Simulation summary

1. In$_6$Ga$_2$PtO$_8$ (indium gallium platinum oxide) (space group Fm$\bar{3}$m, cubic), Al$_\text{Ga}$ center, 1 in 4: DFT (r2SCAN) lattice parameter a 10.01 Å, average distance from the dopant site to its 4 nearest neighbors 1.814 Å, ΔV$_{atom}$/V$_{atom}$ -0.585 %